DFT results

Q: What does DFT (r2SCAN) give for ordered PbS0.5Se0.5 (Pmm2, no. 25)?
A: The lattice parameter a is 4.300 Å, the b is 6.072 Å, the lattice parameter c is 4.342 Å, the theoretical density is 7.697 g/cc, the average nearest-neighbour interatomic distance is 2.956 Å and the avg. distance from Se to its 6 NNs is 3.051 Å.

Q: What does HSE06@PBE give for the point defect Pb_Ge in a sheet of germanium(II) selenide (1 in 16) (remark: doubtful)?
A: The ionization potential (IP) is 4.34 eV.

Task: estimate the PBE+D3(BJ) result for a neutral Zr interstitial in ZrTe2 (P-3m1) (under +1% of biaxial strain in the (0001) plane, 27-atom cell).
Answer: mean density of states in a window of roughly ±0.4 eV centred on EF 0.409 states/eV per atom

Q: What does DFT (PBEsol) give for the (11-20) surface of Al2PSb (P3m1) (4.1 Å film)?
A: The ionization potential (IP) is 5.54 eV.